DFT results

With r²SCAN, we obtain for an In atom (with a share of the trapped electrons; neighbours O at 2.11, 2.15 and 2.17 Å; nearest metal In at 2.71 Å; 2.01 Å from the defect) at an O vacancy with one H 3.7 Å away (charge -1; as H on metal; the missing O was bonded to 2 In and 1 Ga; the metals nearest to the vacant site are In at 2.0 Å, In at 2.0 Å, In at 3.4 Å, In at 3.4 Å and In at 3.5 Å) in amorphous In-Ga oxide (In:Ga = 3:1) (remark: such values missed their lab check, which had only other elements; a learned potential made the glass; metals trap two of the electrons, and in HSE06 such forms are almost never as stable as charge +1) a ¹¹⁵In NQCC (C_Q) of -471 MHz and an EFG asymmetry parameter η of 0.06. With r²SCAN, we obtain for an In atom (with a share of the trapped electrons; neighbours O at 2.10, 2.16, 2.24 and 2.61 Å; H at 2.42 Å; nearest metal Zn at 2.63 Å; 1.6 Å from the defect) at an O vacancy with one H 2.0 Å away (charge -1; as H on metal; the missing O was bonded to 1 In and 3 Zn; the metals nearest to the vacant site are In at 1.6 Å, Zn at 1.9 Å, Zn at 2.1 Å, Zn at 2.6 Å and Zn at 3.3 Å) in amorphous In-Zn oxide (In:Zn = 1:1) (remark: such values missed their lab check, which had only other elements; a learned potential made the glass; it may ionize in a larger cell; metals trap two of the electrons, and in HSE06 such forms are almost never as stable as charge +1) a ¹¹⁵In NQCC (C_Q) of -326 MHz and an EFG asymmetry parameter η of 0.59. Calculations on an In atom (bonded to 5 O at 2.03 to 2.24 Å) in non-crystalline In–Ga–Zn oxide with [In]:[Ga]:[Zn] = 5:1:3 (melt-quench model no. 6, without defects) with r²SCAN (remark: such values missed their lab check, which had only other elements; a learned potential made the glass) yield a ¹¹⁵In NQCC (C_Q) of -320 MHz and an EFG asymmetry parameter η of 0.67. Calculations on an In atom (bonded to 5 O; 2.64 Å from the defect) at interstitial H (charge +1; as a hydroxyl; nearest metals In at 2.6 Å, In at 2.6 Å, In at 2.7 Å, Zn at 2.8 Å and Zn at 2.9 Å) in amorphous In-Zn-O with In:Zn = 2:1 with HSE06 on r2SCAN geometries (remark: such values missed their lab check, which had only other elements; a learned potential made the glass) yield a ¹¹⁵In NQCC (C_Q) of -358 MHz. With r²SCAN, we obtain for an In atom (bonded to 5 O; to 6 O without the defect; 3.82 Å from the defect) at an O vacancy holding one H (charge +1; as H on metal; the missing O was bonded to 3 In and 1 Ga; nearest metals In at 2.0 Å, In at 2.1 Å, Ga at 2.4 Å, In at 2.6 Å and In at 3.8 Å) in amorphous In-Ga-O with In:Ga = 1:1 (remark: such values missed their lab check, which had only other elements; a learned potential made the glass) a ¹¹⁵In NQCC (C_Q) of 351 MHz and an EFG asymmetry parameter η of 0.61. Calculations on an In atom (bonded to 6 O; to 7 O without the defect; 3.73 Å from the defect) at an O vacancy holding one H (charge -1; as H on metal; the missing O was bonded to 1 In, 2 Ga and 1 Zn; nearest metals Ga at 1.8 Å, Ga at 2.2 Å, In at 2.5 Å, Ga at 3.0 Å and Zn at 3.2 Å) in non-crystalline In–Ga–Zn oxide with [In]:[Ga]:[Zn] = 3:2:1 with LAK on r2SCAN geometries (remark: such values missed their lab check, which had only other elements; a learned potential made the glass; it may ionize in a larger cell; metals trap two of the electrons, and in HSE06 such forms are almost never as stable as charge +1; includes a lasting rearrangement of the glass) yield a ¹¹⁵In NQCC (C_Q) of 164 MHz. With HSE06 on r2SCAN geometries, we obtain for an In atom (bonded to 6 O; 3.38 Å from the defect) at interstitial H (charge -1; as a hydroxyl; nearest metals In at 2.6 Å, Zn at 2.8 Å, In at 2.8 Å, In at 2.9 Å and In at 3.0 Å) in non-crystalline In–Ga–Zn oxide with [In]:[Ga]:[Zn] = 3:1:1 (remark: such values missed their lab check, which had only other elements; a learned potential made the glass; it may ionize in a larger cell; metals trap two of the electrons, and in HSE06 such forms are almost never as stable as charge +1; includes a lasting rearrangement of the glass) a ¹¹⁵In NQCC (C_Q) of -216 MHz. With HSE06 on r2SCAN geometries, we obtain for an In atom (bonded to 5 O; 3.84 Å from the defect) at an O vacancy holding one H (charge -1; as H on metal; the missing O was bonded to 2 In and 1 Ga; nearest metals In at 1.6 Å, Ga at 1.8 Å, In at 2.2 Å, In at 3.5 Å and In at 3.5 Å) in amorphous In-Ga-O with In:Ga = 2:1 (remark: such values missed their lab check, which had only other elements; a learned potential made the glass; it may ionize in a larger cell; metals trap two of the electrons, and in HSE06 such forms are almost never as stable as charge +1) a ¹¹⁵In NQCC (C_Q) of 191 MHz. Calculations on an In atom (bonded to 4 O; 3.62 Å from the defect) at an O vacancy (charge 0; the missing O was bonded to 1 In and 3 Zn; nearest metals Zn at 1.6 Å, In at 1.6 Å, Zn at 2.2 Å, Zn at 2.8 Å and In at 3.3 Å) in amorphous In-Zn oxide (In:Zn = 1:2) with LAK on r2SCAN geometries (remark: such values missed their lab check, which had only other elements; a learned potential made the glass; it may ionize in a larger cell) yield a ¹¹⁵In NQCC (C_Q) of -181 MHz. With LAK on r2SCAN geometries, we obtain for an In atom (bonded to 6 O; 2.94 Å from the defect) at interstitial H (charge -1; as a hydroxyl; nearest metals Zn at 2.4 Å, Zn at 2.4 Å, Zn at 2.5 Å, Zn at 2.8 Å and In at 2.9 Å) in amorphous In-Ga-Zn oxide (In:Ga:Zn = 1:1:2) (remark: such values missed their lab check, which had only other elements; a learned potential made the glass; it may ionize in a larger cell; metals trap two of the electrons, and in HSE06 such forms are almost never as stable as charge +1; includes a lasting rearrangement of the glass) a ¹¹⁵In NQCC (C_Q) of -251 MHz. With r²SCAN, we obtain for an In atom (bonded to 6 O at 2.14 to 2.38 Å) in amorphous In2O3 (defect-free, quenched sample 7) (remark: such values missed their lab check, which had only other elements; a learned potential made the glass) a ¹¹⁵In NQCC (C_Q) of 137 MHz and an EFG asymmetry parameter η of 0.71. With r²SCAN, we obtain for an In atom (bonded to 5 O at 2.05 to 2.20 Å) in non-crystalline In–Ga–Zn oxide with [In]:[Ga]:[Zn] = 1:2:1 (melt-quench model no. 6, without defects) (remark: such values missed their lab check, which had only other elements; a learned potential made the glass) a ¹¹⁵In NQCC (C_Q) of 338 MHz and an EFG asymmetry parameter η of 0.63. With r²SCAN, we obtain for an In atom (bonded to 6 O at 2.06 to 2.24 Å) in non-crystalline In–Ga–Zn oxide with [In]:[Ga]:[Zn] = 4:1:1 (melt-quench model no. 6, without defects) (remark: such values missed their lab check, which had only other elements; a learned potential made the glass) a ¹¹⁵In NQCC (C_Q) of -185 MHz and an EFG asymmetry parameter η of 0.33. Calculations on an In atom (bonded to 5 O; 2.87 Å from the defect) at interstitial H (charge +1; as a hydroxyl; nearest metals In at 2.6 Å, In at 2.8 Å, In at 2.9 Å, In at 2.9 Å and In at 3.1 Å) in amorphous In-Zn oxide (In:Zn = 5:1) with HSE06 on r2SCAN geometries (remark: such values missed their lab check, which had only other elements; a learned potential made the glass) yield a ¹¹⁵In NQCC (C_Q) of -272 MHz. With LAK on r2SCAN geometries, we obtain for an In atom (bonded to 6 O; 3.57 Å from the defect) at interstitial H (charge -1; as H on metal; nearest metals Ga at 1.6 Å, In at 1.9 Å, Ga at 2.9 Å, Ga at 3.3 Å and In at 3.6 Å) in amorphous In-Ga-O with In:Ga = 1:2 (remark: such values missed their lab check, which had only other elements; a learned potential made the glass; usually not the lowest form at this charge) a ¹¹⁵In NQCC (C_Q) of -177 MHz. With HSE06 on r2SCAN geometries, we obtain for an In atom (bonded to 4 O at 2.01 to 2.10 Å) in non-crystalline In–Ga–Zn oxide with [In]:[Ga]:[Zn] = 2:3:1 (melt-quench model no. 4, without defects) (remark: such values missed their lab check, which had only other elements; a learned potential made the glass) a ¹¹⁵In NQCC (C_Q) of -337 MHz.